Simulation summary

Crystal	Symmetry	System	Theory	Remark	Result
layered hexagonal Al0.75Sc0.25N (layers constrained to be planar) co-doped with 4.17% Ca on the cation sublattice and 4.17% O on the anion sublattice	-	stress-free, one quasi-random Al34Sc12Ca2N46O2 cell	LDA	not checked against measurements	lattice parameter a 3.390 angstrom; unit-cell parameter c 4.262 angstrom
H at an interstitial site in amorphous In-W oxide (In:W = 5:1 at. ratio)	-	-	DD-PBE0	a learned potential made the glass; not checked against measurements; in r2SCAN it would probably ionise first at some sites	standard deviation over sites of the lowest single-hop barrier, charge -1, from H on metal to a hydroxyl 0.42 eV; σ(Ea,min) over sites for a single metal-to-metal H hop, q = -1 0.24 eV
gas-phase dissociative electron attachment e⁻ + ScPhCl2 → ScPhCl + Cl⁻	-	-	ωB97M-V//ωB97X-D3(BJ)	not checked against measurements	thermodynamic threshold (T = 0 K) 1.65 eV
β-Ga2O3	-	K_Ga defect, on the Ga site with 6 O neighbours at a mean 2.00 Å, net spin 1 μB at charge -1 and 0 μB at charge -2	HISS	one charge is never the lowest (negative U); the host also self-traps holes; such values missed their lab check	vertical emission energy for radiative capture of a hole by the defect in charge state -2 0.91 eV; E_abs for hole photoemission to the valence band from q = -1 (vertical) 3.63 eV
rutile SnO2	-	Fe_i defect, in the lowest form on its migration path	r²SCAN	not checked against measurements	defect relaxation volume in charge state +3 at EF = E_VBM 10.6 Å^3; relaxation volume (charge state +3, electron reservoir at the CBM) 36.3 Å^3
polar orthorhombic (Pca21) Hf0.5Zr0.5O2	-	(101) film at -2% biaxial strain, one quasi-random Hf16Zr16O64 cell, uniform polarization reversal with the polar and spacer layers swapping roles	r²SCAN+rVV10	this method missed its lab check; real films switch at far lower fields	intrinsic coercive field from the maximum slope of the switching path, forward 10.9 MV/cm; backward intrinsic coercive field (maximum-slope estimate from the switching path) 12.3 MV/cm
HfZrO4	Pc	F on O's site next to Sc on Hf's site, an ordered alloy, in its lowest form at each charge	HSEsol	not checked against measurements	defect relaxation volume in charge state -1 at EF = E_VBM 3.2 Å^3; relaxation volume (charge state -1, electron reservoir at the CBM) 0.9 Å^3
InN (P63mc) with Te on 6.25% of the N sites (2.0×10²¹ cm⁻³)	-	periodic array of neutral dopants, at the undoped r2SCAN lattice, no spin-orbit coupling	TASK on r²SCAN geometries	not checked against measurements	EF − E_CBM 1.963 eV
γ-InSe (R3m) with Cd on 6.25% of the In sites (1.1×10²¹ cm⁻³)	-	bulk layered crystal, periodic array of neutral dopants, site beside 3 Se and 1 In (in its layer's lower half, along z), at the undoped r2SCAN+rVV10 lattice, site symmetry 3m, no spin-orbit coupling	LAK on r²SCAN+rVV10 geometries	not checked against measurements; another form is close in energy, and other methods may prefer it	ΔEV on doping (host-core aligned) 0.157 eV; Bloch spectral weight of the VB edge 93 %; VBM weight on Cd 2.7 %; valence band edge spin splitting (minority minus majority) 0.150 eV; dopant-induced CB edge shift (host-core reference) 0.091 eV; fraction of spectral weight preserved at the conduction band edge 95 %
substitutional defect Sb_Se in an unsupported GaSe sheet one monolayer thick	-	-	HSE	-	q at EF = E_VBM + Eg/2 -1 e; most positive stable charge state 1 e; lowest stable charge state -1 e
gas-phase reaction Mo(MeCp)(CO)(NO) + Si(CH3)(OSiH3)3 → Mo(Si(OSiH3)3)(MeCp)(CH3)(CO)(NO)	-	second reactant: a molecular model of a methyl; surface modeled: a low-k organosilicate	transition-state theory with Eckart tunneling on ωB97M-V//ωB97X-D3(BJ)	not checked against measurements; part of the path wasn't followed, so the barrier may be higher; overstated, as the saddle lies below the reactants; the pair may be trapped as a complex	log10 of the bimolecular rate constant in cm³/(molecule·s) at 100 °C (high-pressure limit) -16.2; log10 of the bimolecular rate constant in cm³/(molecule·s) at 200 °C (high-pressure limit) -16.4; log10 of the bimolecular rate constant in cm³/(molecule·s) at 300 °C (high-pressure limit) -16.5; log10 of the bimolecular rate constant in cm³/(molecule·s) at 400 °C (high-pressure limit) -16.6
clean (111) surface of copper	-	N atom (in C2H6N; bonded to 2 C, and to 2 Cu of the surface) of the adsorbed product of the step Ta(NMe2)5 → Ta(NMe2)4* + NMe2*, coverage 1.14 per nm²	r²SCAN ΔSCF on r²SCAN+rVV10 geometries	not checked against measurements; the product may have lower forms	initial-state part of the N 1s shift (relative to N bonded to 2 C and Ta in gaseous Ta(NMe2)5, a mean over 5 such atoms, after adding the adsorbate-free surface's work function) 2.08 eV